Computed values

freestanding (-111)-oriented monoclinic ZrO2 (P21/c) thin film with a thickness of 5 cation layers, each face with 4 extra O in peroxide form per 44 Å² surface cell by r2SCAN+rVV10 (remark: not checked against measurements) => ECN of cation layer 1 from each surface, averaged over the two sides 7.5, ECN of cation layer 2 from each surface, averaged over the two sides 6.8, ECN of cation layer 3 from each surface, averaged over the two sides 6.8
vacancy-compensated La-doped Pca2₁ Hf0.5Zr0.5O2, La on 6.25% of cation sites and vacancies on 1.56% of O sites, epitaxially strained to the (001) plane of the polar phase at +1% biaxial strain, in its own lowest-energy orientation, single Hf15Zr15La2O63 SQS by r2SCAN (remark: not checked against measurements) => calculated band gap Eg (counting any defect levels) 4.0 eV
indium zinc oxide (amorphous, 1 In per 2 Zn), Zn atom (neighbours O at 1.85, 1.97 and 1.99 Å; nearest metal Zn at 2.85 Å; 2.02 Å from the defect) at an O vacancy (charge +1; the missing O was bonded to 2 In and 2 Zn; nearest metals In at 1.8 Å, Zn at 2.0 Å, In at 2.6 Å, Zn at 3.0 Å and Zn at 3.0 Å) by LAK on r2SCAN geometries (remark: not checked against measurements; a learned potential made the glass; the isotropic part lacks core polarization; this form is never the stable one in HSE06) => ⁶⁷Zn Fermi contact coupling constant 85.0 MHz, smallest-magnitude principal value of the ⁶⁷Zn hyperfine tensor 77.0 MHz, principal ⁶⁷Zn hyperfine coupling constant of intermediate magnitude 78.0 MHz, principal ⁶⁷Zn hyperfine coupling constant of largest magnitude 101 MHz
gaseous BCl2(OMe), name: dichloro(methoxy)borane by ωB97M-V//ωB97X-D3(BJ) (remark: not checked against measurements; the ion is at best metastable) => electron affinity (adiabatic) -0.40 eV, first VDE of the corresponding monoanion 1.44 eV
the Mo vacancy on Si-terminated A15 Mo3Si(210), ideal cut, lowest-energy termination by RPBE (remark: not checked against measurements; this ideal face wouldn't be stable in equilibrium) => effective formation energy (stoichiometric bulk reference, 300 °C) -0.28 eV
HBr/wz-ZnO(10-10) adsorption system (6.0 molecules nm⁻², initially bare surface), removal of one surface atom as ZnBr2(g), simulation cell with a 1.34 nm² cross-section parallel to the surface by r2SCAN+rVV10 (remark: not checked against measurements; a rebuilt layer, which a real surface needn't reach; an upper bound) => removal energy at the easiest site found, with any ligands taken from the surface 1.73 eV
Si vacancy close to the Si(001)/SiO2 interface in model no. 3, z = 3.4 Å into Si, with z = 0 at interface 1 by HISS (remark: one site in one model; one charge is only metastable; includes a wider rearrangement of the stack; the same calculation in HSE06 missed its lab check) => E(-1/-2) − EV, with EV of Si 1.64 eV
gaseous [ZnH(OEt)]2 by PBE0-D3(BJ) => r(Zn-H) between the central atom and the ligand 1.517 Å, r(Zn-O) between the central atom and the ligand 1.936 Å, intrinsic atomic orbital charge on the central Zn 1.25 e, q_Bader(Zn), central atom 1.01 e, M–M distance, where M is the central atom 2.953 Å